First-principles data

When SbN2F7 [#8] is calculated with the Bethe-Salpeter equation (on r²SCAN's bands), the binding energy of the lowest singlet exciton by the Bethe-Salpeter equation is 2.882 eV.
When Nb2OCl7 [Cm] is calculated with the Bethe-Salpeter equation (on r²SCAN's bands), the binding energy of the lowest singlet exciton by the Bethe-Salpeter equation is 1.685 eV and the height of the lowest singlet exciton above the lowest triplet is 400.9 meV.
When NaSn2F5 [Ccce] is calculated with the Bethe-Salpeter equation (on r²SCAN's bands), the binding energy of the lowest singlet exciton by the Bethe-Salpeter equation is 0.870 eV, the height of the first bright exciton above the lowest singlet is 0.000 meV, the total oscillator strength of the first bright exciton is 5.33 per nm³, the best-polarised oscillator strength of the first bright exciton is 16.0 per nm³ and the height of the lowest singlet exciton above the lowest triplet is 545.2 meV.
We ran the Bethe-Salpeter equation (on r²SCAN's bands) on Si4O7S [#160] and found that its binding energy of the lowest singlet exciton by the Bethe-Salpeter equation is 2.331 eV, its separation of the lowest singlet from the first that isn't dark is 0.000 meV and its height of the lowest singlet exciton above the lowest triplet is 398.2 meV.
When SbOCl (antimony(III) oxychloride) [#11] is calculated with the Bethe-Salpeter equation (on r²SCAN's bands), the binding energy of the lowest singlet exciton by the Bethe-Salpeter equation is 0.335 eV and the height of the first bright exciton above the lowest singlet is 0.000 meV.
We ran the Bethe-Salpeter equation (on r²SCAN's bands) on M-fergusonite lutetium orthoniobate (gap: HSE06) and found that its binding energy of the lowest singlet exciton by the Bethe-Salpeter equation is 1.014 eV, its height of the first bright exciton above the lowest singlet is 485 meV, its total oscillator strength of the first bright exciton is 0.25 per nm³, its best-polarised oscillator strength of the first bright exciton is 0.8 per nm³ and its height of the lowest singlet exciton above the lowest triplet is 140.4 meV.
When LiInS2 (lithium indium sulfide) [#65] is calculated with the Bethe-Salpeter equation (on r²SCAN's bands), the binding energy of the lowest singlet exciton by the Bethe-Salpeter equation is 0.195 eV and the separation of the lowest singlet from the first that isn't dark is 0.000 meV.
We ran the Bethe-Salpeter equation (on r²SCAN's bands) on CrO3 (chromium(VI) oxide) [#152] and found that its binding energy of the lowest singlet exciton by the Bethe-Salpeter equation is 1.530 eV and its height of the lowest singlet exciton above the lowest triplet is 493.2 meV.
When KSbBr2Cl2 [#13] is calculated with the Bethe-Salpeter equation (on r²SCAN's bands), the binding energy of the lowest singlet exciton by the Bethe-Salpeter equation is 0.901 eV, the height of the first bright exciton above the lowest singlet is 0.000 meV, the total oscillator strength of the first bright exciton is 4.38 per nm³, the best-polarised oscillator strength of the first bright exciton is 13.1 per nm³ and the height of the lowest singlet exciton above the lowest triplet is 584.8 meV.
When WOCl4 (tungsten(VI) oxytetrachloride) [#79] is calculated with the Bethe-Salpeter equation (on r²SCAN's bands), the binding energy of the lowest singlet exciton by the Bethe-Salpeter equation is 1.318 eV, the height of the first bright exciton above the lowest singlet is 195 meV, the total oscillator strength of the first bright exciton is 1.99 per nm³, the best-polarised oscillator strength of the first bright exciton is 3.0 per nm³ and the height of the lowest singlet exciton above the lowest triplet is 844.1 meV.
We ran the Bethe-Salpeter equation (on r²SCAN's bands) on SbF3 (antimony(III) fluoride) [#5] and found that its binding energy of the lowest singlet exciton by the Bethe-Salpeter equation is 1.355 eV, its height of the first bright exciton above the lowest singlet is 0.000 meV, its total oscillator strength of the first bright exciton is 8.04 per nm³, its best-polarised oscillator strength of the first bright exciton is 24.1 per nm³ and its height of the lowest singlet exciton above the lowest triplet is 981.6 meV.
We ran the Bethe-Salpeter equation (on r²SCAN's bands) on ScOCl (scandium oxide chloride) [#166] and found that its binding energy of the lowest singlet exciton by the Bethe-Salpeter equation is 1.021 eV, its height of the first bright exciton above the lowest singlet is 0.000 meV, its separation of the lowest singlet from the first that isn't dark is 0.000 meV, its total oscillator strength of the first bright exciton is 0.73 per nm³, its best-polarised oscillator strength of the first bright exciton is 1.1 per nm³ and its height of the lowest singlet exciton above the lowest triplet is 28.3 meV.
When AgNbO3 (silver niobium oxide) [#148] is calculated with the Bethe-Salpeter equation (on r²SCAN's bands), the binding energy of the lowest singlet exciton by the Bethe-Salpeter equation is 0.643 eV, the height of the first bright exciton above the lowest singlet is 0.000 meV, the separation of the lowest singlet from the first that isn't dark is 0.000 meV, the total oscillator strength of the first bright exciton is 0.25 per nm³, the best-polarised oscillator strength of the first bright exciton is 0.4 per nm³ and the height of the lowest singlet exciton above the lowest triplet is 75.6 meV.
When Li6NBr2F [#225] is calculated with the Bethe-Salpeter equation (on r²SCAN's bands), the binding energy of the lowest singlet exciton by the Bethe-Salpeter equation is 0.457 eV, the height of the first bright exciton above the lowest singlet is 0.000 meV, the total oscillator strength of the first bright exciton is 1.32 per nm³ and the height of the lowest singlet exciton above the lowest triplet is 39.6 meV.
When ZrGe2O6 [P-31m] is calculated with the Bethe-Salpeter equation (on r²SCAN's bands), the binding energy of the lowest singlet exciton by the Bethe-Salpeter equation is 0.785 eV, the height of the first bright exciton above the lowest singlet is 53 meV, the total oscillator strength of the first bright exciton is 0.27 per nm³ and the height of the lowest singlet exciton above the lowest triplet is 16.5 meV.
We ran the Bethe-Salpeter equation (on r²SCAN's bands) on K3PO2S2 [#62] (gap: G0W0) and found that its binding energy of the lowest singlet exciton by the Bethe-Salpeter equation is 1.437 eV, its height of the first bright exciton above the lowest singlet is 6 meV, its separation of the lowest singlet from the first that isn't dark is 6 meV, its total oscillator strength of the first bright exciton is 0.22 per nm³, its best-polarised oscillator strength of the first bright exciton is 0.7 per nm³ and its height of the lowest singlet exciton above the lowest triplet is 526.3 meV.